Calculated properties

| crystal | system | theory | remark | summed spin population Σρ(Si) [electrons] | summed spin population Σρ(Y) [electrons] |
|---|---|---|---|---|---|
| Si (elemental silicon) | point defect Y(i), charge state 0, total spin 3/2, approximate point group Td (-43m) | PBEsol on HSE06 geometries | the ground state is unsure; probably depends on the cell's size | 2.70 | 0.30 |